Computed values

Crystal  Space group  Case  Theory  Theoretical band gap [eV]  observed
tetragonal BaPd2P2  P4/mmm, no. 123  -  rev-vdW-DF2  0.0  -
monoclinic Ba4HfSnO8  C2/m, no. 12  -  WC  3.1  -
rhombohedral GaScO3  R32, no. 155  -  WC  3.8  -
tetragonal LiZn2InTe4  I-42m, no. 121  under 0.5 GPa pressure  HSE06@PBE  2.0  -
Mg2ZnO3  P-3m1  -  HSE06  4.6  -
rhombohedral Ge3C  R3m, no. 160  under 12 GPa pressure  LDA  0.0  -
orthorhombic Pt3Zn3Sn2  Pmm2, no. 25  [100] axis strained by +2%, remaining dimensions unchanged  LDA  0.0  -
monoclinic ordered Ge0.5Si0.5O2  P21, no. 4  -  rVV10  4.0  -
monoclinic ordered YTa0.5Nb0.5O4  C2, no. 5  [010] axis strained by +3%, remaining dimensions unchanged  HSE06@PBE  5.7  -
rhombohedral LaScBiAlO6  R3, no. 146  -  PBE0  4.2  -
cubic PbZrO3  Pm-3m  started as Pm-3m  HSE06@PBE  3.5  -
fluorite-type tin dioxide  -  -  LDA  0.3  SnO2 (P42/mnm): band gap = 3.5 eV (n-type electrode)